{"compound": "amorphous Ga-Zn oxide (Ga:Zn = 1:1)", "system": "Ga atom (bonded to 5 O; to 4 O without the defect; 2.39 Å from the defect) at an O vacancy holding two H (charge +2; as one H on metal and a hydroxyl; the missing O was bonded to 2 Ga and 2 Zn; nearest metals Ga at 1.8 Å, Zn at 2.6 Å, Zn at 2.9 Å, Ga at 3.0 Å and Zn at 3.1 Å)", "method": "r2SCAN meta-GGA", "remark": "such values missed their lab check; a learned potential made the glass", "⁷¹Ga quadrupole coupling constant (C_Q) [MHz]": 18.7, "quadrupole asymmetry parameter η": 0.28}
{"compound": "bond scission in a free Sn(SiCl3)Cl3 molecule to form SnCl3 and SiCl3", "method": "B2GP-PLYP-D3(BJ)//ωB97X-D3(BJ)", "remark": "not checked against measurements", "bond cleavage energy at 0 K [eV]": 2.66}
{"compound": "O vacancy with 2 Al in place of 2 Hf beside it near the interface of monoclinic HfO2(001) on amorphous SiO2", "system": "0.7 Å from interface 1, on the monoclinic HfO2 side", "method": "r2SCAN meta-GGA", "remark": "one site in one model; a metastable level in HSE06; the same calculation in HSE06 missed its lab check", "CTL (+2/+1) relative to the m-HfO2 VBM [eV]": 0.40, "CTL (+1/0) relative to the m-HfO2 VBM [eV]": 0.56, "CTL (-1/-2) relative to the m-HfO2 VBM [eV]": 4.19}
{"compound": "amorphous mixed oxide of indium, gallium and zinc in the atomic proportions 1:3:6", "system": "O atom (bonded to 2 In and 2 Zn; 3.80 Å from the defect) at interstitial H (charge +1; as a hydroxyl; nearest metals Zn at 2.4 Å, Zn at 2.5 Å, Zn at 2.7 Å, Ga at 2.9 Å and In at 2.9 Å)", "method": "r2SCAN meta-GGA", "remark": "not checked against measurements; a learned potential made the glass; without the cell's charged background, about 0.2 eV higher per unit of positive charge; with the core hole its sign may differ", "initial-state O 1s binding energy relative to the average for oxygen in the defect-free film [eV]": 0.04, "O 1s binding energy shift in the initial-state approximation, relative to the same atom without the defect [eV]": 0.10}
{"compound": "the reaction MoH2Cp2* → MoH2(cyclo[CCHCHCHCH])(Cp)* + H* on Mo/N-terminated β-Mo2N(001)", "method": "harmonic transition-state theory on RPBE//rev-vdW-DF2", "remark": "it probably has a faster way to split", "log10 of the rate constant of the forward reaction in s⁻¹ at 200 °C": 7.0, "log10 of the rate constant of the forward reaction in s⁻¹ at 300 °C": 7.9, "log10 of the rate constant of the forward reaction in s⁻¹ at 400 °C": 8.6, "log10 kb (s⁻¹ per site, unit coverages) at 300 °C": 4.8, "log10 of the reaction probability per gas-surface collision at 300 °C": 0.0}
{"compound": "amorphous mixed oxide of indium, gallium and zinc in the atomic proportions 3:1:2", "system": "Zn atom (bonded to 4 O; 2.36 Å from the defect) at interstitial H (charge -1; as a hydroxyl; nearest metals Zn at 2.4 Å, Zn at 2.4 Å, In at 2.6 Å, In at 2.7 Å and In at 2.9 Å)", "method": "r2SCAN meta-GGA", "remark": "not checked against measurements; a learned potential made the glass; the structure isn't a minimum in HSE06; it may ionize in a larger cell; metals trap two of the electrons, and in HSE06 such forms are almost never as stable as charge +1; includes a lasting rearrangement of the glass; without the cell's charged background, about 0.2 eV higher per unit of positive charge; with the core hole its sign may differ", "initial-state Zn 1s binding energy relative to the average for zinc in the defect-free film [eV]": 0.10, "Zn 1s binding energy shift in the initial-state approximation, relative to the same atom without the defect [eV]": -0.17}
{"compound": "cleavage of adsorbed cyclo[CH(SiCl)CHCHCHCH] into adsorbed cyclopentadienyl and adsorbed SiCl on the Si-terminated NbSi2(10-12) surface", "method": "harmonic transition-state theory on RPBE//rev-vdW-DF2", "remark": "the barrier may be too low, as DFT didn't follow the whole path", "log10 of the rate constant of the forward reaction in s⁻¹ at 200 °C": 9.9, "log10 of the rate constant of the forward reaction in s⁻¹ at 300 °C": 10.6, "log10 of the rate constant of the forward reaction in s⁻¹ at 400 °C": 11.1, "log10 kb (s⁻¹ per site, unit coverages) at 300 °C": 4.9}
{"compound": "LiF(100)", "system": "ligand transfer F* + Al(CH3)3 → CH3* + AlF(CH3)2, which hands CH3 to a top Li atom (originally bonded to 5 F), 1.18 nm² surface cell", "method": "ωB97M-V//r2SCAN+rVV10", "remark": "not checked against measurements; the ligand ends on another atom", "net reaction energy including product desorption, relative to the separated reactants [eV]": 1.45}
{"compound": "trigonal Al3Pd2", "space_group": "P-3m1, No. 164", "system": "0.2 atomic percent excess palladium", "method": "PBEsol + dilute-defect thermodynamics", "remark": "the same calculation in r2SCAN missed its lab check on diffusion in compounds; a lower path may exist", "Q_eff (Pd vacancy, ∥ c, 300 °C), formation plus migration [eV]": 3.82, "effective activation energy for diffusion along c via the Al antisite-vacancy pair at 300 °C (formation + migration) [eV]": 5.12, "effective activation energy for diffusion along c via the Pd antisite-vacancy pair at 300 °C (formation + migration) [eV]": 4.28, "Q_eff for c-axis diffusion via divacancies at 300 °C, E_f + Em [eV]": 4.34, "apparent activation energy for diffusion parallel to c by the Pd interstitial mechanism at 300 °C, formation and migration energies combined [eV]": 4.69}
{"compound": "4H-SiC", "space_group": "P63mc", "system": "In on C's site, 4H polytype, hexagonal (h) C site, charge +2, 3 unpaired electrons, no free-carrier scattering, 1e20 defects/cm³, averaged over directions", "method": "PBEsol (partly with r2SCAN force constants) + T-matrix and Boltzmann transport", "remark": "the same calculation in r2SCAN missed its lab check on dopants that give free carriers; leaves out scattering by the defect's spin or reorientation; from a small supercell, whose images affect the defect strongly", "lattice thermal conductivity at 300 K with defect scattering from the mass difference only [W m⁻¹ K⁻¹]": 151}
{"compound": "InGaZnO4 in the R3m structure with 11.1% Ti occupancy of the In positions (dopant density 1.4×10²¹ cm⁻³)", "system": "regular array of neutral impurities, Ga and Zn on separate planes, crystal clamped at its undoped r2SCAN lattice", "method": "r2SCAN meta-GGA", "remark": "not checked against measurements", "mean stress-free linear lattice strain [%]": -0.165, "Δc/c upon cell relaxation [%]": -0.039, "basal-plane strain upon cell relaxation [%]": -0.228, "linear lattice strain per unit dopant concentration [Å³]": -1.21, "computed bandgap shift caused solely by the dopants' lattice strain [eV]": 0.016}
{"compound": "ion-pair production in the gas phase (e + NCl2Br → NCl2⁺ + Br⁻ + e)", "method": "CCSD(T)//ωB97X-D3(BJ)", "remark": "not checked against measurements", "thermodynamic threshold (T = 0 K) [eV]": 7.78}
{"compound": "gas-phase reaction Si(NHtBu)(NMe2)3 → Si(NH2)(NMe2)3 + Me2C=CH2", "method": "transition-state theory on CCSD(T)//PBE0-D3(BJ)", "remark": "not checked against measurements", "log10[k∞(200 °C)/s⁻¹]": -19.6, "log10[k∞(300 °C)/s⁻¹]": -13.8, "log10[k∞(400 °C)/s⁻¹]": -9.8}
{"compound": "Si substituting for Cu at the coincidence interface of Al-terminated θ-CuAl2(001) with two sheets of graphene", "system": "solute coverage of one atom per 1.08 nm², surface unit cells matched 3:20, relative rotation 15°, 3.5% and -0.4% strain on graphene", "method": "r2SCAN+rVV10", "remark": "not checked against measurements; an idealized interface, with no sites tried inside the graphene", "substitutional-solute segregation energy to the CuAl2 fracture surface from bulk CuAl2 (negative for favorable segregation) [eV]": -0.05}
{"compound": "cleavage of hydrogen from surface-bound SiH2I2, with SiHI2 and H both staying adsorbed, on NiSi2(111) terminated by silicon", "method": "optB88-vdW//rev-vdW-DF2", "remark": "the same calculation in rev-vdW-DF2 missed its lab check", "ETS − EIS, with the adsorbed reactant as initial state [eV]": 0.71, "Ea,app (from the gas-phase reactant) [eV]": 0.06}
{"compound": "amorphous mixed oxide of indium, gallium and zinc in the atomic proportions 2:2:1", "system": "28 In atoms, non-defective cell, melt-quench realization 8", "method": "r2SCAN with semicore states", "remark": "such values missed their lab check, which had only other elements; a learned potential made the glass", "average absolute nuclear quadrupole coupling constant C_Q of ¹¹⁵In across all sites [MHz]": 220, "mean indium-115 quadrupolar coupling magnitude C_Q for the 10 atoms with 5 oxygen nearest neighbours [MHz]": 222, "mean indium-115 quadrupolar coupling magnitude C_Q for the 17 atoms with 6 oxygen nearest neighbours [MHz]": 211}
{"compound": "bare TiN(100)", "system": "reaction Mo(NtBu)2(NMe2)2 → Mo(NtBu)2(NMe2)* + NMe2* (Mo(NtBu)2(NMe2)2 = bis(tert-butylimido)bis(dimethylamido)molybdenum) at a full inhibitor layer of bis(dimethylamino)dimethylsilane (bound by SiMe2(NMe2)2 → SiC4H12N* + C2H6N*; 1.1 per nm²), less one molecule per cell,, 1.78 nm² cell, gas at 10 Pa", "method": "transition-state theory on optB88-vdW//r2SCAN+rVV10", "remark": "not checked against measurements; an unconfirmed saddle; with estimated vibrations", "Arrhenius activation energy of the surface reaction starting from the adsorbed state at 250 °C [eV]": 1.65, "log10 k_fwd (k_fwd in s⁻¹, adsorbed reactant) at 250 °C": -2.8, "log kb (base 10, backward reaction, s⁻¹) at 250 °C": -2.4, "log10 of the reactive sticking coefficient at 250 °C": 0.0}
{"compound": "amorphous mixed oxide of indium, gallium and zinc in the atomic proportions 1:3:2", "system": "Ga atom (neighbours O at 1.79, 1.81, 1.87 and 2.11 Å; nearest metal Ga at 3.13 Å; 3.92 Å from the defect) at an O vacancy (charge +2; the missing O was bonded to 3 Ga; nearest metals Ga at 1.9 Å, Ga at 1.9 Å, Ga at 2.4 Å, Zn at 2.7 Å and Zn at 3.1 Å)", "method": "HSE06 ΔSCF on r2SCAN geometries", "remark": "not checked against measurements; a learned potential made the glass; without the cell's charged background, about 0.2 eV higher per unit of positive charge", "Ga 2p binding energy relative to the average for gallium in the defect-free film [eV]": 0.76}
{"compound": "one Ir atom on suspended single-layer 1H-WSe2 with two adjacent Se2 double vacancies, each an empty column", "system": "adsorption geometry, 77-atom sheet under periodic boundary conditions", "method": "r2SCAN+rVV10", "highest occupied molecular orbital (HOMO) energy with respect to the vacuum on the atom's side of the sheet [eV]": -5.07, "LUMO energy relative to the vacuum level on the atom's side [eV]": -4.49}
{"compound": "the reaction CHCC* → CH* + C2* on Si-terminated IrSi(011) (axes b < a < c)", "method": "rev-vdW-DF2", "remark": "this method missed its lab check", "ETS − EIS, with the adsorbed reactant as initial state [eV]": 1.50}
{"compound": "W-site Nb paired with a neighbouring S vacancy in free-standing ML 2H-WS2", "method": "dielectric-dependent range-separated hybrid r2SCAN", "remark": "a charge is only barely stable; such values missed their lab check", "E(1+/0) - E_VBM [eV]": 0.07, "donor ionization energy (1+/0) [eV]": 2.86, "position of the +1/0 defect transition level relative to E_vac [eV]": -6.36}
{"compound": "Cu/1T-SnS2 monolayer with one upper-face S monovacancy (one Cu atom, no substrate)", "system": "adsorbed from above, 47-atom sheet supercell", "method": "HSE06+rVV10 on r2SCAN+rVV10 geometries", "highest occupied molecular orbital (HOMO) energy with respect to the vacuum on the atom's side of the sheet [eV]": -6.00, "LUMO energy relative to the vacuum level on the atom's side [eV]": -5.29}
{"compound": "amorphous SiO2 with a surface Si-CH3 density of 4.1 nm⁻²", "system": "C atom (in C5H10O2; bonded to 3 H and C; one of 3 alike) of reacted tBuCOOH (turned into C6H13O2 (with CH3 from the slab, on Si)), surface coverage 0.69 nm⁻²", "method": "HSE06 ΔSCF on r2SCAN+rVV10 geometries", "remark": "not checked against measurements; one small patch, and a learned potential made the glass; other products may be lower", "core-level C 1s binding-energy shift (relative to C bonded to 3 H and C in gaseous tBuCOOH) [eV]": -1.25}
{"compound": "8-formula-unit CaTiO3 perovskite supercell with 4 Y substituted for Ca and 4 Al for Ti", "system": "single quasi-random supercell, zero stress", "method": "HSE06 on r2SCAN+rVV10 geometries", "remark": "not checked against measurements; the perovskite cell's tilts and polarity may come from its cation order", "E_form from 0.5 perovskite-type CaTiO3 and 0.5 perovskite-type YAlO3 [meV per formula unit]": 71.0}